Calculations on an O atom (bonded to 2 Ga and 1 Zn at 1.79 to 2.03 Å) in amorphous ternary oxide containing gallium and zinc in a mole ratio of 1 to 1 (no defects, quench #3) with DFT-r2SCAN (remark: such values missed their lab check; a learned potential made the glass) yield a ¹⁷O quadrupole coupling constant (C_Q) of -4.30 MHz and an EFG asymmetry parameter η of 0.87. With DFT-r2SCAN, we obtain for an O atom (bonded to 3 In; to 3 In and 1 Ga without the defect; 1.57 Å from the defect) at interstitial H (charge +1; as a hydroxyl; nearest metals In at 2.3 Å, In at 2.5 Å, In at 2.8 Å, In at 2.8 Å and In at 2.8 Å) in amorphous ternary oxide containing indium and gallium in a mole ratio of 2 to 1 (remark: such values missed their lab check; a learned potential made the glass) a ¹⁷O quadrupole coupling constant (C_Q) of 3.61 MHz and an EFG asymmetry parameter η of 0.82. Calculations on an O atom (bonded to 2 Ga; 3.71 Å from the defect) at an O vacancy holding one H (charge +1; as H on metal; the missing O was bonded to 3 Ga; nearest metals Ga at 1.7 Å, Ga at 2.1 Å, Ga at 2.3 Å, Ga at 3.3 Å and Ga at 3.3 Å) in glassy Ga2O3 with HSE06 on r²SCAN geometries (remark: such values missed their lab check; a learned potential made the glass) yield a ¹⁷O quadrupole coupling constant (C_Q) of 6.08 MHz. With HSE06 on r²SCAN geometries, we obtain for an O atom (bonded to 2 In and 1 Ga; 2.94 Å from the defect) at an O vacancy holding one H (charge -1; as H on metal; the missing O was bonded to 1 In and 2 Ga; nearest metals Ga at 1.7 Å, In at 1.8 Å, Ga at 2.1 Å, Ga at 3.0 Å and Ga at 3.5 Å) in a-In–Ga–Zn–O with cation ratio In:Ga:Zn = 2:3:1 (remark: such values missed their lab check; a learned potential made the glass; the structure isn't a minimum in HSE06; metals trap two of the electrons, and in HSE06 such forms are almost never as stable as charge +1; includes a lasting rearrangement of the glass) a ¹⁷O quadrupole coupling constant (C_Q) of 5.91 MHz.